Simulation summary

r2SCAN meta-GGA gives the (110) surface of L10 NiFe [P4/mmm] (5.2 Å film) a γ<sub>surf</sub> of 2.6 J/m².
MACE-MPA-0 (machine-learned potential) gives Y<sub>3</sub>Sc<sub>2</sub>AlN<sub>6</sub> (yttrium scandium aluminum nitride) [P3m1, no. 156] a C44 of 115.0 GPa and a VRH Poisson's ratio of 0.241.
r2SCAN+D3(BJ) predicts that substitutional Zr on the Hf site (ZrHf) in HfNbSnS<sub>6</sub> (hafnium niobium tin sulfide) [P3m1, no. 156] (1 in 4) has a substitutional energy of 0.1 eV.
DFT (PBEsol) gives WMoN2 [Pmm2] an electronic density of states near the Fermi level (within about 0.2 eV) of 0.517 states/eV per atom.
optB88-vdW gives PtNiTe<sub>2</sub> (platinum nickel telluride) [P-3m1, no. 164] (remark: doubtful: it includes the strain energy of another functional's geometry) a ΔE<sub>f</sub> of 0.0 eV/atom.
PBE+D3(BJ) gives a (010)-oriented surface of lautite (CuAsS) [Pnma, no. 62] (7.5 Å film) an electronic density of states near the Fermi level (within about 0.2 eV) of 0.306 states/eV per atom.
DFT-LDA gives GeSb<sub>2</sub>STe<sub>3</sub> [R3m, no. 160] a Hill-averaged shear modulus G<sub>H</sub> of 27.63 GPa, a Hill Young's modulus E<sub>H</sub> of 68.94 GPa, a C11 of 90.03 GPa, a C12 of 30.35 GPa, a C13 of 30.84 GPa and a C33 of 56.04 GPa.
HSE06@PBE gives the (010) surface of InGaPAs [Cm] (10.3 Å film) a calculated bandgap energy of 1.6 eV.
DFT (PBE) gives a (0001)-oriented surface of Pt<sub>2</sub>Si<sub>3</sub> (platinum silicide) [P6<sub>3</sub>/mmc, no. 194] (12.1 Å film) an avg. NN distance r<sub>NN</sub> of 2.450 angstrom, an extent of the slab's atomic coordinates along the surface normal of 10.12 angstrom and a shortest nearest-neighbor distance of 2.367 angstrom.
PBE0@PBE gives a 2D form of alpha-PtO<sub>2</sub> [P-3m1, no. 164] (1 layer) an IP of 8.6 eV.
DFT (PBEsol) predicts that Al<sub>2</sub>CS (11-20) [R3m, no. 160] (6.8 Å film) has an E<sub>vac</sub> − E<sub>CBM</sub> of 4.1 eV.
DFT (PBEsol) gives substitutional Mn on the Co site (MnCo) in CoNi<sub>3</sub>Si<sub>4</sub> (cobalt nickel silicide) [R3, no. 146] (1 in 4) a unit-cell edge length a of 6.288 angstrom, a unit cell dimension c of 7.679 angstrom, an average nearest-neighbor distance at the 7-coordinate dopant site of 2.361 angstrom and a lattice volume change on a per-atom basis of 0.201 %.
PBE+D3(BJ) predicts that a neutral P vacancy (site 2 of 7) in GaIn6P7 [R3m] (42-atom cell) (remark: doubtful) has a total magnetization of the cell of 0.131 μ_B and a maximum atom-resolved spin moment of 0.012 μ_B.
PET-OMat-S (machine-learned potential) predicts that TaP (tantalum phosphide) [P-6m2, no. 187] has an average volume per atom of 16 Å3/atom.
DFT-LDA predicts that a (001)-oriented surface of Ni<sub>3</sub>In<sub>2</sub>Bi<sub>2</sub> intermetallic [C2/m, no. 12] (15.4 Å film) has a γ<sub>surf</sub> of 1.0 J/m².
PET-OMAD-S (machine-learned potential) predicts that SnPbSi<sub>3</sub>Ge<sub>5</sub> [Cm, no. 8] has a polycrystalline shear wave velocity of 2.407 km/s and a Θ<sub>D</sub> (elastic) of 275.8 K.
DFT-LDA predicts that the (11-20) surface of In2AlSb2As [P3m1] (6.6 Å film) has an IP of 5.0 eV.
r2SCAN meta-GGA predicts that Mn<sub>2</sub>VPO<sub>7</sub> [Cm, no. 8] has a maximum atom-resolved spin moment of 3.902 μ_B.
PET-OMat-S+D3(BJ) (machine-learned potential) predicts that the neutral Hᵢ defect in InGaAl₄N₆ [No. 8] (vs. pure elements, 36 atoms/cell) has a ΔE<sub>f</sub> of 1.2 eV.
PBE+D3(BJ) predicts that BiSbI<sub>6</sub> [R3, no. 146] has an incompressibility of 14 GPa.
DFT (PBEsol) gives TiSn<sub>2</sub>Si<sub>3</sub>O<sub>12</sub> [P2, no. 3] an average volume per atom of 15 Å3/atom.
DFT (PBE) gives a (001)-oriented surface of Hf<sub>2</sub>Ag intermetallic [I4/mmm, no. 139] (17.7 Å film) an electronic density of states near the Fermi level (within about 0.2 eV) of 1.077 states/eV per atom.
DFT (PBEsol) predicts that the (100) surface of GaNbO4 [C2/m] (6.0 Å film) has an E<sub>vac</sub> − E<sub>CBM</sub> of 3.9 eV.
PW91 predicts that Rb<sub>4</sub>B<sub>4</sub>Se<sub>5</sub>S<sub>7</sub> [P1, no. 1] (remark: doubtful: it includes the strain energy of another functional's geometry) has an excess enthalpy over a mechanical mixture of P21/c RbBSe<sub>3</sub> and P21/c RbBS<sub>3</sub> of -7.626 meV/atom.